Simulation summary

Q: What does vdW-DF2 give for SiH4 adsorbed on bare TiN(111), ending in Ti (coverage 1.08 per nm², reacted: split into SiH2 (on Ti) and 2 × H (on Ti), 2 Si-H bonds opened) (remark: the program warned about an electronic state; may include a change of the slab's magnetic state)?
A: The shortest Si_ads–Ti_surf bond distance is 2.51 Å.

Task: estimate the r2SCAN+rVV10 result for the reaction MoCp2H2 → MoH(C5H5)2* + H* (MoCp2H2 = bis(cyclopentadienyl)dihydridomolybdenum) at a full inhibitor layer of aniline (bound by aniline → C6H6N* + ½ H2; 2.0 per nm²), less one molecule per cell, on pristine W(110) (simulation cell cross-section 1.48 nm²) (remark: not checked against measurements).
Answer: ΔE$_r$ for forming the adsorbed products from the non-interacting reactants -4.77 eV

Q: What does rev-vdW-DF2//r2SCAN+rVV10 give for the etch step CH3F(g) → CH3 (on 1 Pd) + F (on 3 Pd) (CH3F breaking its C-F bond) on bare Pd(111) (1.05 nm² cell) (remark: not checked against measurements; its electronic state is in doubt)?
A: The activation energy from the adsorbed state is 1.61 eV, the apparent activation barrier relative to the separated reactants is 1.40 eV, the transition-state energy relative to the final state, E$_{TS}$ − E$_{FS}$ is 1.38 eV and the overall barrier height, max(E$_j$ − E$_i$) for state j after state i is 1.61 eV.

Q: What does RPBE//r2SCAN+rVV10 give for the removal of one surface atom as Cu(g) on Cu(111) surface carrying 9.1 adsorbed hydrogen atoms per nm², with no termination before adsorption (0.66 nm^2 surface supercell) (remark: not checked against measurements; an upper bound)?
A: The lowest removal energy found among the sites, with any ligands supplied by the surface is 3.81 eV.

Q: What does r²SCAN give for an O atom (bonded to 1 Ga and 2 Zn; 2.56 Å from the defect) at interstitial H (charge +1; as a hydroxyl; nearest metals Ga at 2.4 Å, Zn at 2.4 Å, Zn at 2.6 Å, Ga at 3.2 Å and Zn at 3.4 Å) in amorphous 1:3:6 indium-gallium-zinc oxide (remark: not checked against measurements; a learned potential made the glass; without the cell's charged background, about 0.2 eV higher per unit of positive charge; with the core hole its sign may differ)?
A: The initial-state O 1s core-level shift (CLS) from the mean O binding energy in the defect-free film is -0.31 eV and the O 1s binding energy shift in the initial-state approximation, relative to the same atom without the defect is 0.13 eV.

Q: What does TASK on r2SCAN geometries give for the F-43m GaAs host with carbon incorporated at 1.56% of the arsenic lattice positions (3.4×10²⁰ cm⁻³) (periodic neutral impurities, r2SCAN lattice of the undoped host, spin-orbit coupling neglected) (remark: not checked against measurements)?
A: The energy of the VBM above the Fermi level for the undoped host at the same hole concentration, assuming rigid bands is 0.151 eV and the g(E$_F$) of the undoped host in the rigid-band model at equal hole concentration is 3.5e+21 per eV per cm³.

Q: What does CCSD(T)//ωB97X-D3(BJ) give for the gas-phase dissociative ionization e⁻ + Ru(allyl)(CO) → Ru(CO)⁺ + allyl + 2 e⁻ (remark: not checked against measurements; a large triples correction)?
A: The thermodynamic threshold energy at 0 K is 10.54 eV.

Q: What does r2SCAN ΔSCF on r2SCAN+rVV10 geometries give for a surface N atom (bonded to H and 2 Si; 0.3 Å below the adsorbate-free surface's top heavy atom) beside reacted MeOH (split into CH3O (on Si) and H (on N)) on bare β-Si3N4(0001) (coverage 0.67 per nm²) (remark: its lab check passed, but had no case like this; the surface is metastable, as it has a lower form; other products may be lower)?
A: The N 1s BE (vs. E$_{vac}$ of the adsorbate-free surface, one-point calibration to experiment) is 403.42 eV, the N 1s relative binding energy (substrate line set to zero) is 0.78 eV, the initial-state part of BE(N 1s) − BE(substrate N 1s) is 0.19 eV and the final-state term of ΔE$_B$(N 1s) relative to the substrate peak is 0.59 eV.

Q: What does r2SCAN+rVV10 give for a shorted capacitor of monoclinic (P21/c) HfO2 (001) between Ti-ended TiN(111) electrodes (8 cation planes thick, clamped to the polar phase's lattice, twofold axis a along the polar phase's long axis, rock-salt TiN strained to fit the film, abrupt single-domain model, at the wider of its two interfaces) (remark: not checked against measurements; the film reconstructed here)?
A: The interfacial O–Ti contact density (O in the film, Ti in the electrode) is 22.9 per nm², the shortest contact distance between film O and electrode Ti atoms is 2.01 Å, the average length of interfacial contacts between O atoms of the film and Ti atoms of the electrode is 2.16 Å, the interfacial Hf–Ti contact density (Hf in the film, Ti in the electrode) is 25.5 per nm², the shortest contact distance between film Hf and electrode Ti atoms is 2.86 Å and the average length of interfacial contacts between Hf atoms of the film and Ti atoms of the electrode is 3.31 Å.

Task: estimate the ωB97M-V//ωB97X-D3(BJ) result for dissociative electron attachment to gas-phase NCl$_2$ yielding Cl⁻ and NCl (remark: not checked against measurements).
Answer: thermodynamic threshold energy at 0 K -1.63 eV

Q: What does r²SCAN give for an O atom (bonded to 5 In; to 4 In without the defect; 3.71 Å from the defect) at an O vacancy holding one H (charge +1; as H on metal; the missing O was bonded to 4 In; nearest metals In at 2.0 Å, In at 2.5 Å, In at 2.6 Å, In at 3.0 Å and In at 3.7 Å) in amorphous In$_2$O$_3$ (a-In$_2$O$_3$) (remark: such values missed their lab check; a learned potential made the glass; the sign means little, as η is near 1)?
A: The NQCC C_Q for ¹⁷O is 1.86 MHz and the quadrupolar asymmetry is 0.98.

Q: What does PBE0-D3(BJ)//ωB97X-D3(BJ) give for Cl⁺ fragment ion production via e⁻ + ZrCl$_2$(OH) → ZrCl(OH) + Cl⁺ + 2e⁻ in the gas phase (remark: not checked against measurements; a ground state's spin is unsure)?
A: The thermodynamic threshold energy at 0 K is 18.27 eV.

Task: estimate the r2SCAN+rVV10 + harmonic transition-state theory on rescaled rev-vdW-DF2 geometries and vibrations result for N diffusion away from the bulk at the Al-terminated Al$_3$Ta(110) surface (initial state: most stable subsurface site down to 2.15 Å, final state: most stable surface site, 1.4 N atoms nm⁻²) (remark: not checked against measurements; a lower route may have been missed).
Answer: decadic logarithm of the 200 °C rate coefficient in s⁻¹ 4.0, decadic logarithm of the 300 °C rate coefficient in s⁻¹ 5.5 and decadic logarithm of the 400 °C rate coefficient in s⁻¹ 6.6

Task: estimate the harmonic transition-state theory on r2SCAN+rVV10//rev-vdW-DF2 result for the conversion of adsorbed CHCHCHCHCC and adsorbed oxygen into adsorbed CHCCHCHCC and adsorbed OH on Mo(110) (remark: the same calculation in rev-vdW-DF2 missed its lab check on barriers; a lower path, on which other bonds change too, may exist).
Answer: log10(k$_f$/s⁻¹) at 200 °C, per site at unit coverages -4.2, log10(k$_f$/s⁻¹) at 300 °C, per site at unit coverages -1.1, log10(k$_f$/s⁻¹) at 400 °C, per site at unit coverages 1.0 and log10 of the reverse reaction rate per site in s⁻¹ at unit coverages and 300 °C 0.6

Task: estimate the r2SCAN+rVV10//rev-vdW-DF2 result for Rh(C$_2$H$_5$)(PF$_3$)$_2$* → Rh(PF$_3$)$_2$* + C$_2$H$_5$* on Al/Rh-terminated RhAl(110) (remark: this method puts whole depositions too far uphill).
Answer: Δ$_r$E for separately adsorbed species -0.37 eV

Task: estimate the r²SCAN result for Co substituting for Al at the Σ5 (310)[001] symmetric tilt grain boundary in θ-CuAl2 (substituting for Al 1.6 Å from the boundary plane, one solute atom per 0.91 nm²) (remark: not checked against measurements).
Answer: E$_{seg}$ vs. substitutional solute in bulk CuAl$_2$ (E$_{seg}$ < 0: segregation favored) -0.11 eV

Q: What does HSE06 ΔSCF on r2SCAN geometries give for In on Sn's site next to interstitial H in rutile SnO2 in P42/mnm (charge 0, atom: In with 6 O at 2.09 to 2.29 Å, part of the defect) (remark: such values missed their lab check, which had only other elements)?
A: The In 3d BE shift referenced to the indium-on-tin defect with charge -1 is 0.66 eV.

Task: estimate the ωB97M-V/C-PCM//B3LYP-D4 result for Si–Si bond rupture on H₂O attack in aqueous medium (silicon represented by the cluster SiH$_2$(OH)–SiH$_2$OH) (model with 3 extra explicit waters, reacting associatively in pure water) (remark: this method missed its lab check).
Answer: free energy of the pre-reaction complex with respect to the isolated reactants at 25 °C 7.2 kJ/mol, ΔG for forming the first intermediate, an adduct, from the separate reactants at 25 °C 95.4 kJ/mol, ΔG(separated reactants → TS2) for Si–Si bond cleavage at 25 °C 109.4 kJ/mol, Gibbs free energy of the second intermediate (bond cleaved, new group on the central atom) relative to the separated reactants at 25 °C 71.6 kJ/mol, Gibbs free energy change at 25 °C from the separated reactants to the third transition state (3 H transfers) 75.5 kJ/mol and ΔG$_{PC}$ relative to isolated reactants (T = 25 °C) -109.6 kJ/mol

Q: What does ωB97M-V//ωB97X-D3(BJ) give for the gas-phase ion-pair formation e⁻ + AlEt2 → AlEt⁺ + C2H5⁻ + e⁻ (remark: not checked against measurements)?
A: The thermodynamic threshold energy at 0 K is 9.21 eV.

Task: estimate the HISS result for interstitial O in a-InGaZnO$_4$ cooled at a rate of 3 K ps⁻¹ (peroxide site, bond lengths at q = 0: O(1)–Zn 2.05 Å, O(1)–In 2.24 and 2.26 Å, O(2)–In 2.13 and 2.17 Å) (remark: a learned potential made the glass; not checked against measurements, and a related check on crystals missed; a single hole may be bound too weakly; one site in one model; includes a lasting rearrangement of the glass).
Answer: effective correlation energy U_eff -1.25 eV

Task: estimate the r2SCAN with HSE06 band edges result for W in an interstitial position in CuAu-ordered Ga$_{0.5}$Al$_{0.5}$As in P$\bar{4}$m2 (chemically ordered alloy, elemental reservoirs (Δμ$_i$ = 0 for all species)) (remark: a lower state may be missing; not checked against measurements).
Answer: defect formation energy with E$_F$ halfway between the VBM and CBM 4.62 eV and defect charge state q (E$_F$ at midgap) 0.00 e

Q: What does HSE06 ΔSCF give for an O atom (bonded to 2 Ga at 1.83 to 1.84 Å and 1 In at 2.25 Å; 2.9 Å from the defect's centre; 5.0 Å into the amorphous InGa3Zn2O8 from the interface) at an O vacancy (charge 0; 2.5 Å into the amorphous InGa3Zn2O8 from the interface) in a stack of a-HfO$_2$/a-InGa$_3$Zn$_2$O$_8$ stack (remark: atoms' shifts narrowly missed their lab check; one small model of the interface)?
A: The O 1s chemical shift relative to the same atom in the absence of the defect is 0.10 eV.

Task: estimate the ωB97X-D3(BJ) result for the gas-phase ligand exchange Co(acac)2 + BH3 → CoH(acac) + BH2OC(CH3)(CHC(CH3)(O)) (acac: acetylacetonate).
Answer: d(Co–H) of the new bond in the first product 1.58 Å, Mayer bond order of the new Co-H bond in the first product 0.98, Hirshfeld partial charge on the Co atom of the first product 0.37 e, distance between the newly bonded B and O atoms in the second product 1.53 Å, Mayer bond order between the newly bonded B and O atoms in the second product 1.58 and Hirshfeld charge on B in the second product 0.06 e

Q: What does PBE0-D3(BJ) give for the gas-phase reaction TeMe(OSiMe3) → TeMe + OSiMe3?
A: The Te-O bond distance to the departing ligand in the reactant complex is 1.957 Å, the total Wiberg-Mayer bond order to the dissociating ligand is 0.79, the relaxed force constant of the cleaved bond, before cleavage is 322 N/m, the net charge on the dissociating ligand in the undissociated reactant from Bader analysis is -0.58 e and the vertical bond dissociation energy, electronic energy only is 294 kJ/mol.

Q: What does r2SCAN-D4//PBE0-D3(BJ) give for the gas-phase reaction Ga(OEt)3 → Ga(OH)(OEt)2 + C2H4 (remark: not checked against measurements)?
A: The enthalpy of activation, ΔH‡, at T = 298 K for one step is 237.8 kJ/mol.

Q: What does DD-RSH-CAM give for As on Hf's site in monoclinic HfO2 in P21/c?
A: The nearest-neighbour As–O distance, charge state +1 is 1.78 Å, the distance of the As atom from the lattice site, charge +1 is 0.25 Å, the nearest-neighbour As–O distance, charge state -1 is 1.80 Å and the distance of the As atom from the lattice site, charge -1 is 0.41 Å.

Q: What does GGA-PBEsol give for a 5-atom Pd cluster on monolayer WSe2 (unreacted with the surface) (remark: the same calculation in r2SCAN+rVV10 missed its lab check)?
A: The energy of the heaped or upright form less the flat-lying form is -0.07 eV.

Q: What does r2SCAN ΔSCF on r2SCAN+rVV10 geometries give for a Zr atom (in Cl3H2HfO3Zr; bonded to 3 O, and to 2 O of the surface) of the adsorbed product of the step Zr-O-H* + HfCl4 → Zr-O-HfCl3* + HCl (earlier: ZrCl4 binds at O-H and loses Cl as HCl, then H2O replaces the grafted group's Cl with OH, releasing HCl (three times)) on (101) face of alpha-cristobalite SiO$_2$ carrying 4.9 hydroxyls per square nanometre as single silanols (adsorbed at an areal density of 0.61/nm²) (remark: its lab check passed, but had no case like this; its calibration, in a metal, may not carry over; the product may have lower forms; less sure for a transition metal in a compound)?
A: The Zr 3d5/2 BE (vs. E$_{vac}$ of the adsorbate-free surface, one-point calibration to experiment) is 188.49 eV.

Q: What does LDA on r2SCAN+rVV10 geometries give for a slab model of the monoclinic Hf$_{0.5}$Zr$_{0.5}$O$_2$ ($\bar{1}$11) surface (P21/c, free-standing, 5 cation layers) (Hf and Zr ordered on alternate planes, bare 2×1 slab) (remark: not checked against measurements)?
A: The specific surface energy (mean of both faces) is 1.34 J/m2, the relative energy with the bulk monoclinic (P21/c) phase set to zero is 368.5 meV per cation and the absolute difference in E$_{vac}$ between the top and bottom surfaces is 0.00 eV.

Q: What does r2SCAN on r2SCAN+rVV10 geometries give for (Mg_Ga, O_N) defect pair at the 180° domain wall parallel to (21$\bar{3}$0) in hexagonal wurtzite GaN (IDB* wall with one kink per 2.5 unit cells, moving by kink propagation, q = 0, defect sites (0.333, 0.667, 0) and (-0.333, 0.333, 0) in the non-polar parent cell, wall area per defect 87 Å²) (remark: not checked against measurements)?
A: The domain-wall binding energy of the defect (positive = bound) is 0.243 eV and the absolute value of the defect energy difference between the two domains is 0.000 eV.

Task: estimate the rev-vdW-DF2 result for adsorbed CH$_3$CH$_2$C on Ni–Si-terminated NiSi(010) (lattice constants ordered b < a < c).
Answer: smallest bond length between C of the adsorbate and Si of the surface 1.86 Å, smallest bond length between C of the adsorbate and Ni of the surface 2.14 Å, d$_{max}$(C-C) within the adsorbate 1.54 Å and adsorbate C–H bond length 1.10 Å

Q: What does LAK on r2SCAN geometries give for an O atom (bonded to 1 In, 1 Ga and 1 Zn at 1.79 to 2.03 Å) in amorphous 4:2:3 indium-gallium-zinc oxide (melt-quench model no. 6, without defects) (remark: such values missed their lab check; a learned potential made the glass)?
A: The NQCC C_Q for ¹⁷O is 5.34 MHz.